DFT results

Within PBEsol, Mo replacing Ta in monoclinic LaTaO4 in P21/c (substitution level 1/4) is found to have a calculated widest gap near the Fermi level of 2.220 eV and a calculated gap between filled and empty levels of 0.000 eV.
Within PBEsol, a neutral H interstitial in Pb3CdSSe3 in P1 (32-atom host supercell) is found to have a calculated widest gap near the Fermi level of 0.536 eV and a calculated gap between filled and empty levels of 0.000 eV.
Within HSE06, Ga replacing C in Sr2CN2ClBr in Cm (Ga doping level: 25%) is found to have a calculated widest gap near the Fermi level of 2.949 eV, a calculated gap between filled and empty levels of 1.692 eV, a net spin moment of the cell of 1 μB and a largest spin moment on one atom of 0.609 μB.
S substituting for O (site 2 of 3) in CaMg3C4O12 in R32 (1 in 24) was studied in RS-DDH, where its calculated widest gap near the Fermi level equals 6.797 eV and its calculated gap between filled and empty levels equals 6.797 eV.
Within HSE06, a neutral Sr-on-Ga antisite in SrCaGa4O8 in Imm2 (28-atom cell) is found to have a calculated widest gap near the Fermi level of 2.897 eV, a calculated gap between filled and empty levels of 1.602 eV, a net spin moment of the cell of 1 μB and a largest spin moment on one atom of 0.763 μB.
Sn replacing Ca in scheelite CaWO4 (substitution level 1/8) was studied in WC, where its calculated widest gap near the Fermi level equals 3.161 eV and its calculated gap between filled and empty levels equals 3.161 eV.
A neutral missing Na atom (site 2 of 2) in Na2CdPbO4 in P2/m (32-atom host supercell) was studied in LC-ωPBE, where its calculated widest gap near the Fermi level equals 3.044 eV, its calculated gap between filled and empty levels equals 0.286 eV, its net spin moment of the cell equals 1 μB and its largest spin moment on one atom equals 0.158 μB.
Within HISS, cubic La2O3 in Ia-3 is found to have a calculated widest gap near the Fermi level of 5.562 eV and a calculated gap between filled and empty levels of 5.562 eV. When La2O3 (C-form, Ia-3) is measured, the optical gap is 5.6 eV (film, onset of strong absorption, UV absorption edge).
Within M05, neutral antisite Ga on the Se sublattice (site 5 of 8) in ordered In0.125Ga0.375Al0.5Se in P3m1 (48-atom host supercell) is found to have a calculated widest gap near the Fermi level of 0.378 eV, a calculated gap between filled and empty levels of 0.000 eV, a net spin moment of the cell of 1 μB and a largest spin moment on one atom of 0.134 μB.
Within DSH, BaPb2F5I in P4/nmm is found to have a calculated widest gap near the Fermi level of 4.873 eV and a calculated gap between filled and empty levels of 4.873 eV.
Sc2In10CN11 in P1 was studied in PBEsol0, where its calculated widest gap near the Fermi level equals 1.996 eV, its calculated gap between filled and empty levels equals 1.996 eV and its largest spin moment on one atom equals 0.603 μB.
Na substituting for Ba (12-fold site) in Ba3SrNb2O9 in P-3m1 (1 in 9) was studied in r2SCAN+D3(BJ)-ATM, where its calculated widest gap near the Fermi level equals 3.234 eV and its calculated gap between filled and empty levels equals 0.000 eV.